DFT results

formula, symmetry, method, theoretical bandgap energy [eV]
Sn3VSSe7, Cm, HSE06+D3(BJ), 0.00